* Zr2Ti3Ir (space group P63/mmc), 193Ir Mössbauer spectrum: DFT (r2SCAN) quadrupole splitting (Ir) 4.10 mm/s, field gradient Vzz (Ir) 26.6 ×10²¹ V/m², field gradient's asymmetry (Ir) 0.00
* Ba6IrPt2Au (space group R3), 197Au Mössbauer spectrum: DFT (r2SCAN) quadrupole splitting (Au) -0.85 mm/s, field gradient Vzz (Au) -8.05 ×10²¹ V/m², field gradient's asymmetry (Au) 0.00
* Ba3Au2Al7 (space group R-3m), 197Au Mössbauer spectrum: DFT (r2SCAN) quadrupole splitting (Au) -2.01 mm/s, field gradient Vzz (Au) -19.0 ×10²¹ V/m², field gradient's asymmetry (Au) 0.00
* RhPd8Au2 (space group C2/m), 197Au Mössbauer spectrum: DFT (r2SCAN) quadrupole splitting (Au) -0.22 mm/s, field gradient Vzz (Au) -2.07 ×10²¹ V/m², field gradient's asymmetry (Au) 0.14
* Y3IrIn3Si2 (space group P-62m), 193Ir Mössbauer spectrum: DFT (r2SCAN) quadrupole splitting (Ir) 1.10 mm/s, field gradient Vzz (Ir) 7.14 ×10²¹ V/m², field gradient's asymmetry (Ir) 0.00
* Sr6Au2N (space group P21/c), 197Au Mössbauer spectrum: DFT (r2SCAN) quadrupole splitting (Au) 1.35 mm/s, field gradient Vzz (Au) 12.5 ×10²¹ V/m², field gradient's asymmetry (Au) 0.32
* Cs3KAu2O (space group Immm), 197Au Mössbauer spectrum: DFT (r2SCAN) quadrupole splitting (Au) -0.24 mm/s, field gradient Vzz (Au) -2.12 ×10²¹ V/m², field gradient's asymmetry (Au) 0.67
* Fe2RhIr (space group P4/mmm), 193Ir Mössbauer spectrum: DFT (r2SCAN) quadrupole splitting (Ir) 0.14 mm/s, field gradient Vzz (Ir) 0.88 ×10²¹ V/m², field gradient's asymmetry (Ir) 0.00